GGA-PBEsol predicts that orthorhombic KAlO$_{2}$ (under biaxial strain of +1.6% in the (001) plane, other dimensions fixed) (remark: doubtful) has a m$_{h}$* (harmonic average over directions) of 3.985 m0.
HSE gives corundum-type In$_{2}$O$_{3}$ (under +4.5% shear between [1$\bar{1}$00] and [11$\bar{2}$0]) (remark: doubtful) a m$_{h}$* (harmonic average over directions) of 1.485 m0.
GGA-PBEsol predicts that orthorhombic Na$_{2}$TlInBr$_{4}$ in Imma, orthorhombic (remark: doubtful) has a m$_{h}$* (harmonic average over directions) of 1.754 m0.
r²SCAN gives orthorhombic La$_{4}$PtO$_{8}$ in Cmmm, orthorhombic (remark: doubtful) a m$_{h}$* (harmonic average over directions) of 9.234 m0.